Simulation summary

Within DFT (PBEsol), PbSn4O9 (space group C2) is found to have a ΔEf of -1.49 eV/atom. rhombohedral magnesium telluride (MgTe) (space group #166) (-0.5% (0001) biaxial strain) was studied in HSE06+D3(BJ), where its calculated smallest direct gap equals 2.956 eV. In experiments on unstrained MgTe (zincblende, F-43m), the band gap is 3.4 eV (direct, low temperature). γ-GaSe (space group #160) (uniaxial [1-100] strain of +1%) was studied in HSE06+D3, where its frequency of the lowest Γ-point optical mode (negative values denote imaginary frequencies) equals 57.52 cm-1. AlAsO4 (space group Cmcm) was studied in DFT (PBEsol), where its CBM effective mass equals 0.39 m_e. Within r2SCAN meta-GGA, rhombohedral Ba2AuCu intermetallic (space group #160) (uniaxial [1-100] strain of +2.4%) is found to have a frequency of the lowest Γ-point optical mode (negative values denote imaginary frequencies) of 43.75 cm-1. rhombohedral vanadium ruthenium cobalt silicide (VRuCoSi3) (space group #160) (+1% (0001) biaxial strain) was studied in r2SCAN meta-GGA, where its calculated Eg equals 0.00 eV. Within HSE03, K2SrTa2O7 (space group I4/mmm) is found to have a calculated smallest direct gap of 3.758 eV. Within SCAN, rhombohedral rubidium rhodium sulfide (RbRhS2) (space group #160) is found to have a volume per atom of 21.0 Å³ per atom.